The (11-20) surface plane of CoAg in P-6m2 (8.1 Å film) was studied in DFT (PBE), where its magnetic moment equals 0.8 μB/atom.
A freestanding sheet of InGaSSe in R3m (4 layers) was studied in PBE+D3(BJ), where its cleaving energy equals 0.3 J m-2.
A slab model of the (100) surface of VO₂ (about 11 Å thick, with S for the outermost O) was studied in vdW-DF-cx, where its work function φ equals 5.9 eV.
A freestanding sheet of SnPtS₂Se₂ in P2/m (2 layers) was studied in r2SCAN+D3(BJ), where its ⟨d_NN⟩ equals 2.465 Å, its height difference Δz between the highest and lowest atoms equals 8.660 Å and its mean spacing of neighbouring layers equals 5.785 Å.
Within PET-MAD-S 1.6 (machine-learned potential), a neutral silicon antisite on the germanium site (next to 4 Si) in SnSi₂CGe₂ in P3m1 (24-atom cell, from the pure elements) is found to have a formation energy of 0.0 eV.
The (11-20) surface plane of InN (3.6 Å film) was studied in DFT (PBE), where its ⟨d_NN⟩ equals 2.069 Å, its film thickness measured between the outermost atomic centers equals 1.838 Å and its minimum interatomic distance equals 2.069 Å.
Within LAK, silicon-site gallium (next to 2 Ge, 1 Pd and 5 Pt) in Pt₃PdGeSi₃ in Pm (16.7% Ga) is found to have a DOS within ~0.4 eV of E_F of 0.235 states/eV per atom.
PbVO3 in P4mm was studied in DFT (PBE), where its maximum local spin moment equals 1.020 Bohr magnetons.
Within DFT (PBEsol), the (100) surface plane of TiMn₂Sn in Ama2 (6.6 Å film) is found to have a DOS within ~0.2 eV of E_F of 1.085 states/eV per atom, a spin polarization near the Fermi level of -11.60 % and a maximum local spin moment of 2.477 Bohr magnetons.
Within DFT (PBE), the (001) surface plane of bcc Fe (9.9 Å film) is found to have a ⟨d_NN⟩ of 2.441 Å, a film thickness measured between the outermost atomic centers of 8.516 Å and a minimum interatomic distance of 2.432 Å.
V substituting for Mn in Li2MgMn3O8 in R-3m (1 in 6) was studied in DFT (PBE) (remark: doubtful: the moment doesn't fit the electron count, so bands are partly filled on this k-mesh), where its total spin moment per cell equals 15.75 Bohr magnetons and its maximum local spin moment equals 2.500 Bohr magnetons.
Within DFT (PBEsol), the (11-20) surface plane of ordered Ga₀.₆Al₀.₄P in R3m (3.9 Å film) is found to have an ionization potential of 5.8 eV.
Within PBE+D3(BJ), InGaSeTe in P3m1 is found to have a formation energy of -0.4 eV per atom.
Gallium-site tin in Sc₂GaAlO₆ in R3 (1 in 4) was studied in HSEsol, where its calculated widest band gap in the vicinity of the Fermi level equals 3.869 eV, its calculated energy gap between occupied and unoccupied states equals 1.201 eV, its total spin moment per cell equals 1 Bohr magnetons and its maximum local spin moment equals 0.164 Bohr magnetons.
The (11-20) surface of wurtzite CdO in P63mc (3.6 Å film) was studied in DFT (PBEsol), where its electron affinity χ equals 4.8 eV.
The (001) surface plane of Ti₂CN in Pmmn (18.1 Å film) was studied in DFT (PBE) (remark: doubtful: it includes the strain energy of another functional's geometry), where its surface energy equals 3.7 J m-2.